Simulation summary

[PET-MAD-S 1.6 (machine-learned potential)] Pd₂AuCu₂(001) surface in C2/m, no. 12, 12.9 Å film: γ_surf = 1.69 J/m2
[r2SCAN+SOC] Au4InSn2 in Pbam, (010) surface, 5.2 Å film (remark: doubtful): average DOS within approximately ±0.2 eV of the Fermi level = 0.364 states/eV per atom
[optPBE-vdW] Ti₂VAu in P4₂/mmc, no. 131, neutral Vac_V, 32-atom cell, from the pure elements (remark: doubtful: it includes the strain energy of another functional's geometry): ΔEf = 2.33 eV
[hybrid DFT (HSE06)] Al₇As₅Sb₂ in I4̄m2, no. 119: computed largest Eg near the Fermi energy = 1.643 eV, computed occupied-unoccupied gap = 1.643 eV
[r2SCAN+rVV10] Sc2Ni3Si in P63/mmc: volume per atom = 13.5 A^3/atom
[DFT (LDA)] Fe₂Ir₃Zn(101) surface in P4/mmm, no. 123, 10.4 Å film: magnetization M = 0.75 μB/atom
[optB88-vdW] TaS₂ in R3̄m, no. 166, Sb_Ta, 1 in 8: average DOS within approximately ±0.4 eV of the Fermi level = 0.423 states/eV per atom
[hybrid DFT (HSE06)] FrRb₃Te₂ in P4̄m2, no. 115, neutral V_Rb (site 1 of 3), 24-atom cell, from the pure elements (remark: doubtful: it includes the strain energy of another functional's geometry): ΔEf = 2.69 eV
[PET-OMAD-S+D3(BJ) (machine-learned potential)] SnZnTe₂ in P6₃mc, no. 186: second-order elastic constant C44 = 9.33 GPa, polycrystalline Poisson's ratio ν (Hill average) = 0.304
[DFT (LDA)] Cu₄Cd₂Si₂Te₃S₅ in Pm, no. 6 (remark: doubtful: it includes the strain energy of another functional's geometry): E_mix (ref. Cu₂CdSiS₄ and Cu₂CdSiTe₄, both Pmn21) = 51.85 meV/atom
[r2SCAN+rVV10] Ga8Se3S5 in P1, As substituting for Se (site 1 of 3), 1 in 6: computed largest Eg near the Fermi energy = 1.346 eV, computed occupied-unoccupied gap = 0.000 eV
[SCAN0] Cs₂Sr₂AsBi in P4mm, no. 99, Sn_Bi, 1 in 4 (remark: doubtful): computed largest Eg near the Fermi energy = 1.473 eV, computed occupied-unoccupied gap = 1.473 eV
[DFT-PBEsol] RhInBi in F4̄3m, no. 216: second-order elastic constant C44 = 24.41 GPa, polycrystalline Poisson's ratio ν (Hill average) = 0.374, longitudinal acoustic velocity (polycrystalline average) = 3.623 km s⁻¹, transverse sound velocity vt of the polycrystalline aggregate = 1.627 km s⁻¹, θD from elastic constants = 193.8 K
[DFT-PBEsol] Zr₄SnPN₂(112̄0) surface in P6̄m2, no. 187, 5.0 Å film: electron work function = 3.46 eV
[DFT (r2SCAN)] Pd₅Au₂Ag in Pbam, no. 55, neutral V_Pd (site 3 of 3), 32-atom cell: average DOS within approximately ±0.4 eV of the Fermi level = 1.027 states/eV per atom
[DFT (r2SCAN)] LaFeSi₂ in P2₁/m, no. 11: unit cell dimension a = 4.398 Å, b = 4.090 Å, unit-cell edge length c = 8.188 Å, mass density = 5.840 g/cm³, mean NN distance = 2.488 Å, average nearest-neighbor distance around Si (CN = 3) = 2.409 Å
[hybrid DFT (HSE06)] WCoPt(110) surface in Imm2, no. 44, 10.9 Å film: electron work function = 5.24 eV
[DFT (r2SCAN)] NiWO₄(010) surface in P2₁/c, no. 14, 9.3 Å film: γ_surf = 0.77 J/m2
[hybrid DFT (HSE06)] SnAu, thin (110)-oriented layer, about 15 Å thick, with In for the outermost Sn: computed bandgap = 0.00 eV
[DFT (r2SCAN)] Co₂PtAl₃ in P4/mmm, no. 123: volume per atom = 12.3 A^3/atom
[hybrid DFT (HSE06)] In₇NP₆ in Imm2, no. 44, neutral P_In (site 4 of 4), 28-atom cell, from the pure elements (remark: doubtful: it includes the strain energy of another functional's geometry): ΔEf = 1.60 eV
[DFT (r2SCAN)] Zr₂TaSi₂(100) surface in P4/mbm, no. 127, 13.7 Å film: average DOS within approximately ±0.2 eV of the Fermi level = 0.715 states/eV per atom
[HSEsol] Ti2Zr2MoC5 in R3m: average DOS within approximately ±0.4 eV of the Fermi level = 0.183 states/eV per atom
[MACE-MPA-0 (machine-learned potential)] Hf4NiAl in P4/mcc, neutral Ni-on-Al antisite, 24-atom cell, from the pure elements: ΔEf = -0.18 eV